Computed values

At the rev-vdW-DF2 level, the surface reaction HfHF_ads → HfH_ads + F_ads on HfN(100), Hf/N termination shows a breaking Hf-F bond distance at the TS of 3.45 Å, an imaginary frequency of the transition state (magnitude, rigid slab) of 111 cm-1, a net atomic Bader charges summed over the adsorbate in the transition state of -0.78 e and a zero-point energy contribution to the forward activation barrier of -0.01 eV.